formula & case & method & remark & shortest Mo–Mo bond length [Å] & upper end of the Mo–Mo bond-length range [Å] & length of the Mo-Cl bond to the adsorbed species [Å] \\
\hline
clean Mo(110) surface & surface Mo atom (bonded to 10 Mo, and to Cl of the adsorbate; level with the adsorbate-free surface's top heavy atom; one of 6 alike) beside reacted PCl3 (split into P (on Mo) and 3 × Cl (on Mo)), coverage 0.89 per nm² & r2SCAN+rVV10 & other products may be lower & 2.56 & 3.20 & 2.48 \\